DFT results

At the r2SCAN molecular dynamics level, one impact of a neutral 50 eV Ar atom on dimerized Si(100) (2×1) with a single F chemisorbed on every dimer atom (tilted 75° from normal incidence, impact parameter 0.63 Å relative to F 1.5 Å above the top and 1.83 Å relative to F 1.5 Å above the top, 0 K, depth referenced to the highest host atom (negative above)) (remark: one trajectory, not a mean) shows a slab kinetic energy at 142.5 fs of 11.21 eV, a slab kinetic energy at 183.2 fs of 8.98 eV and a slab kinetic energy at 556.9 fs of 4.17 eV.